freestanding (100)-oriented antipolar Pbca HfO2 thin film with a thickness of 6 cation layers, indexing cell 10.0 Å × 5.2 Å × 5.0 Å, H2O uptake of 3 per 26 Å² per side / r2SCAN+rVV10 (remark: not checked against measurements) / surface stress σs parallel to the 5.04 Å side of the cell (+ tensile, − compressive): -1.31 N/m / surface stress in the in-plane direction orthogonal to the 5.04 Å edge of the surface cell (positive values tensile): -1.84 N/m / absolute shear surface stress along the 5.04 Å lattice vector: 0.07 N/m
O_i defect in amorphous In-Ga-Zn oxide, cation ratio In:Ga:Zn = 1:2:1, at a site where it rests at charge 0 as a peroxide ion, with O bonded to Ga at 1.89 Å, Zn at 2.09 Å, and O bonded to Zn at 2.03 Å, In at 2.16 Å, Fermi level at the conduction band minimum, against ½O2 / r²SCAN (remark: a learned potential made the glass; not checked against measurements, and a related check on crystals missed; one site in one model) / defect formation energy E^f[X^q] for q = 0: 0.70 eV / defect formation energy E^f[X^q] for q = -2: -1.28 eV